Simulation summary

* model SiOCH: methylated a-SiO₂, 2.8 Si-CH₃ nm⁻², 1.4 OH nm⁻², reaction O-H* + Al(iBu)3 → O-Al(iBu)2* + isobutane (Al(iBu)3 = triisobutylaluminium), simulation cell cross-section 1.45 nm²: r2SCAN+rVV10 (remark: one patch of a glass that a learned potential made; the slab may have a lower form) final-state (FS) bond length of the new Al–O bond 1.71 Å
* bare amorphous InGaZnO4, reaction AlCl3 → AlCl2* + Cl* (dissociative adsorption), 1.16 nm² cell: r2SCAN+rVV10 (remark: one patch of a glass that a learned potential made) equilibrium length of the product's newly created Al-O bond 1.80 Å, equilibrium length of the product's newly created Cl-Zn bond 2.28 Å
* amorphous Al₂O₃ surface with an OH density of 7.2 nm⁻², reaction OH* + MeSO3H → O3SMe* + H2O (MeSO3H = methanesulfonic acid), simulation cell cross-section 1.11 nm²: r2SCAN+rVV10 (remark: one patch of a glass that a learned potential made; the slab has a lower form) final-state (FS) bond length of the new Al–O bond 1.84 Å